Simulation summary

NaLi4AuO4 (C2/m) by r2SCAN -> abs(C_Q) for O 8.93 MHz, highest O NQR frequency 2.66 MHz
Ga2IrNiCa (No. 119) by r2SCAN -> abs(C_Q) for Ni 1.29 MHz, highest Ni NQR frequency 0.646 MHz, electric field gradient (EFG) V_zz at gallium nuclei -4.91 ×10²¹ V/m², η of the EFG at Ga 0.48, abs(C_Q) for Ga 20.3 MHz, highest Ga NQR frequency 10.5 MHz
GaBiSr2S5 (No. 36) by r²SCAN+rVV10 -> abs(C_Q) for Ga 17.6 MHz, highest Ga NQR frequency 8.94 MHz
Ti3Mn3Ge2Si (P-62m) by r2SCAN -> abs(C_Q) for Mn 11.1 MHz, highest Mn NQR frequency 3.22 MHz, electric field gradient (EFG) V_zz at germanium nuclei -0.35 ×10²¹ V/m², η of the EFG at Ge 0.00, abs(C_Q) for Ge 1.66 MHz, highest Ge NQR frequency 0.276 MHz